optB88-vdW//rev-vdW-DF2 predicts that the reaction Rh(hfac)* → Rh(CF3C(O)CC(CF3)O)* + H* on Rh(111) (hfac: hexafluoroacetylacetonate) (remark: the same calculation in rev-vdW-DF2 missed its lab check) has an energy barrier for the surface reaction from the adsorbed initial state of 1.14 eV.
optB88-vdW//rev-vdW-DF2 predicts that the decomposition of SiI2CH3* to CH3* + SiI2* on the Si-terminated (10-11) facet of hexagonal-phase MoSi2 (remark: the same calculation in rev-vdW-DF2 missed its lab check; the surface itself rearranges) has an energy barrier for the surface reaction from the adsorbed initial state of 1.82 eV.
RPBE//rev-vdW-DF2 predicts that the reaction Ni(iPr-dad)* → Ni(CH3CH(CH3)NCHCHNC(CH3)CH3)* + H* on Ni(111) (iPr-dad: 1,4-diisopropyl-1,4-diazabutadiene) has an energy barrier for the surface reaction from the adsorbed initial state of 0.83 eV.
RPBE//rev-vdW-DF2 gives H–Si bond cleavage in adsorbed SiH on Cu(111), leaving H* and Si* an energy barrier for the surface reaction from the adsorbed initial state of 0.55 eV.
rev-vdW-DF2 predicts that the elementary step Mo(NH2)(CO)4* → Mo(NH2)(CO)3* + CO* on the Mo/N termination of β-Mo2N(001) (remark: this method missed its lab check) has an energy barrier for the surface reaction from the adsorbed initial state of 0.17 eV.
rev-vdW-DF2 gives the surface reaction BN(ads) → B(ads) + N(ads) on Al/Ir-terminated IrAl(110) (remark: this method missed its lab check) an energy barrier for the surface reaction from the adsorbed initial state of 1.66 eV.
r²SCAN+rVV10//rev-vdW-DF2 predicts that CH3O* → HCHO* + H* on Ru(10-11) (remark: the same calculation in rev-vdW-DF2 missed its lab check) has an energy barrier for the surface reaction from the adsorbed initial state of 0.73 eV.
optB88-vdW//rev-vdW-DF2 gives the reaction CF2O* → CFO* + F* on Ir(111) (remark: the same calculation in rev-vdW-DF2 missed its lab check) an energy barrier for the surface reaction from the adsorbed initial state of 0.06 eV and an E_TS − E(gas-phase reactant) of -0.43 eV.